Calculated properties

Within LC-ωPBE-D3(BJ)/SMD//B3LYP-D4, the aqueous oxidation of the Si-Si bond of Si(OH)3-SiH(SiH3)2 (a cluster model of silicon) by peracetic acid (3 further explicit waters, etchant at 1 mol/L, multistep oxidation) (remark: this method missed its lab check; the change with temperature is unreliable) is found to have a log10 of the per-bond transition state theory rate in s⁻¹ at 80 °C in 1 M etchant of -1.3.
Within PBEsol on rescaled r2SCAN geometries (VASP), Pd substituting for Ag at the (111) coherent twin boundary in Ag [Fm-3m] (remark: not checked against measurements) is found to have a segregation energy at the site closest to the fault plane (negative = bound) of 0.020 eV and a minimum segregation energy among sites near the fault, negative if attractive of 0.010 eV.
C_Ga near the interface of Al2O3-capped, cation-terminated In0.5Ga0.5As(001) (In0.5Ga0.5As side, 2.9 Å from interface 1, i.e. the upper (001) face of In0.5Ga0.5As with cation termination meeting Al2O3) was studied in r2SCAN (remark: one site in one model; shallow levels aren't counted; includes a wider rearrangement of the stack), where its q (E_VBM ≤ EF ≤ E_CBM, In0.5Ga0.5As) equals 1 e.
The reaction Si-N + HCl → Si-Cl + H-N of one molecule with one Si-N bond in silicon-rich amorphous SiN:H containing 13 at.% hydrogen (modeled as Si52N56H16) (attack on Si bonded to 4 N, cleaving one typical 1.71 Å bond to N that links 3 Si, at 105° and 117° to that bond) was studied in r2SCAN on r2SCAN+rVV10 geometries (remark: barely checked against measurements; the glass is a bond-switching model; probably about 0.2 eV too low, to judge by coupled cluster on molecules; the attacked bond doesn't fully break), where its TS energy (relative to the isolated molecule and bare glass) equals 2.57 eV and its activation energy Ea from the lowest-energy pre-reaction state at the bond equals 2.32 eV.